Simulation summary

## Ba2In2O5 (Ima2), Al substituting for In (4-fold site), 1 in 8
PBEsol results
substitution energy: -3.80 eV

## monoclinic In3Ga5Se6S2 (Pm, monoclinic), aluminum on the gallium site (site 4 of 5), site fraction 1/10
r2SCAN+D3(BJ) results
substitution energy: -0.44 eV

## SiN2 (Pa-3), F substituting for N, 1 in 16
r2SCAN results
substitution energy: -0.22 eV

## orthorhombic Sr2CaO3 (Fddd, orthorhombic), scandium on the calcium site, site fraction 1/4
r2SCAN results
substitution energy: 0.61 eV

## monoclinic Pd4CuIn (C2/m, monoclinic), lithium on the palladium site (next to 2 Cu, 3 In and 7 Pd), site fraction 1/24
optB88-vdW results
remark: doubtful: it includes the strain energy of another functional's geometry
substitution energy: -0.70 eV

## tetragonal Ti2CuH2 (I4/mmm, tetragonal), gold on the copper site, site fraction 1/5
AM05 results
remark: doubtful: it includes the strain energy of another functional's geometry
substitution energy: -0.59 eV

## orthorhombic Pd7SnSb2 (Fmmm, orthorhombic), germanium on the antimony site, site fraction 1/6
PET-OMat-S (machine-learned potential) results
substitution energy: -0.16 eV

## BeSiSb2 (I-42d), Al substituting for Si, 1 in 8
PET-OMat-S (machine-learned potential) results
substitution energy: -0.25 eV

## trigonal ScInAl2N4 (P3m1, trigonal), oxygen on the nitrogen site (site 1 of 8), site fraction 1/32
PBEsol results
remark: doubtful
substitution energy: -2.18 eV

## rhombohedral Ba2BiTaO6, germanium on the tantalum site, site fraction 1/4
r2SCAN+D3(BJ) results
substitution energy: 6.30 eV

## wolframite InTaO4 (P2/c), Sc substituting for In, 1 in 4
PET-OMat-S (machine-learned potential) results
substitution energy: -4.96 eV

## rhombohedral LiLuC2O6 (R-3, rhombohedral), mercury on the lithium site, site fraction 1/4
PBEsol results
substitution energy: 5.33 eV